At the PBEsol level, Sn2WO5 (C2/m) shows a cell volume per atom of 16.5 Å3/atom.